Computed values

crystal  case  theory  remark  intrinsic-atomic-orbital (IAO) charge of C (ground state) [e]
nitrided SiO2/4H-SiC(11-20)  C atom (bonded to 1 C at 1.58 Å and 3 Si at 1.91 to 1.93 Å; bonded to the added C; 2.1 Å into the 4H-SiC from the interface) at C on Si's site (charge 0; 0.9 Å into the 4H-SiC from the interface) in a stack  HSE  one small model of the interface  -0.80